Calculated properties

With r2SCAN+rVV10, we obtain for initially bare Si(100), with buckled dimers (p(2×2)), after adsorbing 8.5 H per nm² (1.18 nm² cell) (remark: a rebuilt layer, which a real surface needn't reach; from a provisional projection) a mean ICOHP of the intact back bonds to Si before the modification (surface Si bonded to 1 H of the added atoms) of -5.59 eV and a mean ICOHP of the intact back bonds to Si after the modification (surface Si bonded to 1 H of the added atoms) of -5.35 eV.